First-principles data

[r²SCAN ΔSCF on r²SCAN+rVV10 geometries] bare (-111) surface of monoclinic HfO2, surface Hf atom (bonded to 6 O, and to N of the adsorbate; 1.4 Å below the adsorbate-free surface's top heavy atom; one of 2 alike) beside intact adsorbed N2H4, coverage 0.76 per nm² (remark: its lab check passed, but had no case like this; its calibration, in a metal, may not carry over; less sure for a transition metal in a compound): Hf 4f7/2 XPS binding energy referred to the vacuum level of the surface before adsorption and calibrated to a single measured peak = 21.66 eV